Calculated properties

Calculations on YPb3 (Pm-3m) with r2SCAN (remark: elastically unstable) yield a calculated density of 10.3 g/cm^3.

With r2SCAN, we obtain for Ba2OsH6 (Fm-3m) a G of 21.6 GPa, a modulus of elasticity in tension of 56.1 GPa, a Poisson's coefficient ν of 0.30, a calculated density of 5.98 g/cm^3, a hydrostatic bulk modulus of 46.1 GPa and a universal anisotropy of 0.30.

Calculations on Ca3RhSn3 (C2/m) with r2SCAN yield a mean atoms-in-molecules (AIM) basin volume for Ca of 15.4 Å³, a mean atoms-in-molecules (AIM) basin volume for Rh of 28.0 Å³ and a mean atoms-in-molecules (AIM) basin volume for Sn of 37.7 Å³.

With r2SCAN, we obtain for CaMg4Sn3 (P4/mmm) a volume of 26.6 Å3/atom.

With r2SCAN+rVV10, we obtain for C6HCl4NO2 (P-1) a computed energy band gap of 2.34 eV.

Calculations on C19H12O2S (P-1) with HSE06 yield a computed lowest direct bandgap of 1.98 eV and a bandgap calculated with spin–orbit coupling (SOC) of 1.98 eV.

Calculations on La3PuO6 (R-3) with r2SCAN+U yield a Pu-site μ_spin magnitude (incl. SOC) of 4.23 μB and a total spin magnetic moment with spin-orbit coupling of 4.86 μB per formula unit.

Calculations on La2PtSi2 (C2/m) with r2SCAN yield a density of states at the Fermi energy of 0.59 per eV per atom.

Calculations on Pt9Cu2Au (P4/mmm) with r2SCAN yield a bare intraband plasma frequency ħω_p of 5.64 eV, a smallest principal Drude plasma energy ħω_p of 5.32 eV, a plasmonic FOM (−Re ε/Im ε) at 633 nm of 0.88, an opaque-surface solar absorptance α_sol of 22 %, a luminous transmittance of a 10 nm thick film of 20 % and a width of the energy range where the principal components of Re ε differ in sign of 0.00 eV.

With r2SCAN, we obtain for SrZn2In2 (I4/mmm) a width of the energy range where the principal components of Re ε differ in sign of 0.00 eV and an average interband dielectric loss factor ε″ over the 800–2500 nm band of 18.

Calculations on Ti3VIr2 (P-3m1) with r2SCAN yield an optical dielectric constant (real part, 633 nm) of 8.7 and an imaginary part of the relative permittivity at 633 nm of 36.

With r2SCAN, we obtain for Cu2ZnSiTe3S (Cm) a K/G of 2.09, a speed of sound (longitudinal) of 4.32 km s⁻¹, a transverse elastic wave velocity v_t of 2.34 km s⁻¹, a mean sound speed of 2.61 km s⁻¹, a Debye temperature θ_D of 269 K and a κ_min of 0.60 W/(m K).